DFT results

Within HSE06, W2TiMoS8 in P3m1 ((0001)-plane biaxial strain: +1.6%) is found to have a calculated band gap of 0.00 eV.